When Ga (Cmce) is calculated with DFT-r2SCAN, the average on-site IFC (Ga) is 87 N/m.
We ran r2SCAN+U on monoclinic Mn(CO3)2 (manganese(IV) carbonate) (P21/c) and found that its average on-site IFC (Mn) is 456 N/m, its average on-site IFC (C) is 836 N/m and its average on-site IFC (O) is 416 N/m.
We ran r2SCAN+rVV10 on monoclinic KAl2Br7 (P21/c) and found that its average on-site IFC (K) is 20 N/m, its average on-site IFC (Al) is 211 N/m and its average on-site IFC (Br) is 81 N/m.
We ran DFT-r2SCAN on cubic LiScPdGe (F-43m) and found that its average on-site IFC (Li) is 54 N/m, its average on-site IFC (Sc) is 144 N/m, its average on-site IFC (Pd) is 104 N/m and its average on-site IFC (Ge) is 113 N/m.
We ran DFT-r2SCAN on orthorhombic Cu3Sn (Cmcm) and found that its average on-site IFC (Cu) is 74 N/m and its average on-site IFC (Sn) is 130 N/m.
When tetragonal RhNbO4 (I41md) is calculated with DFT-r2SCAN, the average on-site IFC (Rh) is 476 N/m, the average on-site IFC (Nb) is 381 N/m and the average on-site IFC (O) is 241 N/m.
We ran DFT-r2SCAN on tetragonal GeSi2As4 (I-42m) and found that its average on-site IFC (Ge) is 178 N/m, its average on-site IFC (Si) is 188 N/m and its average on-site IFC (As) is 150 N/m.
We ran r2SCAN+U on tetragonal Li3UO4 (I4/mmm) and found that its average on-site IFC (Li) is 46 N/m, its average on-site IFC (U) is 545 N/m and its average on-site IFC (O) is 151 N/m.
We ran r2SCAN+U on α-manganese orthosilicate and found that its average on-site IFC (Mn) is 138 N/m, its average on-site IFC (Si) is 709 N/m and its average on-site IFC (O) is 263 N/m.
We ran DFT-r2SCAN on K4Al3Si3O12Cl sodalite and found that its average on-site IFC (K) is 49 N/m, its average on-site IFC (Al) is 483 N/m, its average on-site IFC (Si) is 771 N/m, its average on-site IFC (O) is 345 N/m and its average on-site IFC (Cl) is 33 N/m.
We ran DFT-r2SCAN on trigonal YCuSe2 (P3m1) and found that its average on-site IFC (Y) is 119 N/m, its average on-site IFC (Cu) is 51 N/m and its average on-site IFC (Se) is 115 N/m.
We ran DFT-r2SCAN on orthorhombic CaRuO3 (calcium ruthenium trioxide) (Pnma) and found that its average on-site IFC (Ca) is 119 N/m, its average on-site IFC (Ru) is 412 N/m and its average on-site IFC (O) is 165 N/m.
When monoclinic Fe(PO4)F (C2/c) is calculated with r2SCAN+U, the average on-site IFC (Fe) is 253 N/m, the average on-site IFC (P) is 745 N/m, the average on-site IFC (O) is 295 N/m and the average on-site IFC (F) is 112 N/m.
When Mg2ZnF6 (P-3m1) is calculated with DFT-r2SCAN, the average on-site IFC (Mg) is 205 N/m, the average on-site IFC (Zn) is 166 N/m and the average on-site IFC (F) is 122 N/m.
We ran DFT-r2SCAN on monoclinic RuAsP (P2/m) and found that its average on-site IFC (Ru) is 305 N/m, its average on-site IFC (As) is 249 N/m and its average on-site IFC (P) is 195 N/m.
When SO2 (Aea2) is calculated with r2SCAN+rVV10, the average on-site IFC (S) is 715 N/m and the average on-site IFC (O) is 359 N/m.